Relaxed structures from a DFT study of the reaction Ni(CH2CHCH2)(Cp)* → Ni(cyclo[CCHCHCHCH])(CH2CHCH2)* + H* on Ni/Si-terminated NiSi(111) precovered with 4.3 I per nm²

They can include metastable forms and reference structures, such as a clean host or a free molecule. Learned potentials proposed many of the starting structures, and made any amorphous part.

A slab (I5Ni42Si48), relaxed in rev-vdW-DF2 with the first 51 atoms held:
95
Lattice="12.2077 0 0 -3.6401 9.4845 0 0 0 27.5" pbc="T T F"
Si 10.925 0.632 6
Si 5.643 3.794 6
Si 0.36 6.955 6
Ni 10.224 2.833 6.214
Ni 4.942 5.995 6.214
Ni -0.341 9.156 6.214
Si 5.426 0.475 6.349
Si 0.144 3.637 6.349
Si 7.069 6.798 6.349
Si 1.746 1.488 6.425
Si 8.671 4.65 6.425
Si 3.389 7.811 6.425
Ni 3.874 2.291 6.56
Ni -1.409 5.453 6.56
Ni 5.516 8.614 6.56
Si 8.455 1.331 6.774
Si 3.172 4.492 6.774
Si -2.11 7.654 6.774
Ni 6.365 2.25 7.511
Ni 1.083 5.412 7.511
Ni 8.008 8.573 7.511
Ni -0.119 1.743 7.78
Ni 6.806 4.905 7.78
Ni 1.523 8.066 7.78
Si 9.998 2.662 8.517
Si 4.716 5.824 8.517
Si -0.567 8.985 8.517
Ni 2.372 1.702 8.731
Ni 9.297 4.863 8.731
Ni 4.015 8.025 8.731
Si 6.102 0.357 8.942
Si 4.499 2.505 8.866
Si 0.82 3.518 8.942
Si -0.783 5.667 8.866
Si 7.745 6.68 8.942
Si 6.142 8.828 8.866
Ni 8.229 1.16 9.077
Ni 2.947 4.321 9.077
Ni -2.336 7.483 9.077
Si 0.603 0.2 9.291
Si 7.528 3.361 9.291
Si 2.246 6.522 9.291
Ni 10.721 1.119 10.028
Ni 5.438 4.28 10.028
Ni 0.156 7.441 10.028
Ni 4.236 0.612 10.296
Ni -1.046 3.773 10.296
Ni 5.879 6.934 10.296
Si 2.147 1.531 11.033
Si 9.072 4.692 11.033
Si 3.789 7.854 11.033
Ni 6.711 0.564 11.228
Ni 1.44 3.741 11.195
Ni 8.36 6.909 11.248
Si 8.854 1.379 11.414
Si 3.578 4.524 11.4
Si -1.702 7.708 11.405
Si 6.808 8.716 11.411
Si 5.16 2.388 11.461
Si -0.113 5.547 11.45
Ni 2.026 6.308 11.529
Ni 0.395 0.046 11.607
Ni 7.315 3.166 11.555
Si -0.302 2.246 11.791
Si 6.6 5.387 11.792
Si 1.299 8.535 11.831
Ni 2.824 0.013 12.629
Ni 4.422 6.285 12.659
Ni 9.717 3.1 12.752
Ni -1.998 5.773 12.794
Ni 4.939 8.959 12.812
Ni 3.263 2.691 12.867
Si 6.567 0.322 13.595
Si 1.254 3.569 13.565
Si 8.196 6.56 13.629
Ni 7.4 8.796 13.6
Ni 5.776 2.573 13.662
Ni 0.448 5.747 13.672
Si 2.518 6.628 13.838
Si 7.824 3.464 13.906
Ni -0.469 1.9 13.977
Ni 6.355 5.122 13.99
Si -1.089 7.526 13.991
Si -2.704 9.374 14.035
Si 9.574 1.099 14.111
Si 4.226 4.338 14.131
Ni 1.078 8.322 14.075
Si 4.19 1.081 14.191
Si 5.83 7.318 14.238
Si -1.13 4.184 14.296
I 0.639 1.321 16.26
I 4.32 0.048 16.542
I 8.707 0.996 16.514
I 3.566 4.705 16.573
I -1.649 4.702 16.694
